Computed values

formula	space group	case	method	result
titanium disilicide	Cmcm	migration of the Cr interstitial, setting with a shortest and b longest	RPBE on r2SCAN geometries	magnetic moment of Cr at the transition state 1.50 μB
Ti<sub>2</sub>AlN	P6<sub>3</sub>/mmc	migration of the Cr interstitial	r2SCAN	Cr magnetic moment in the lowest-energy configuration 2.93 μB; relaxation volume in the lowest-energy state 12.3 Å3; minimum Cr-Al distance in the ground state 2.29 Å; minimum Cr-Ti distance in the ground state 2.54 Å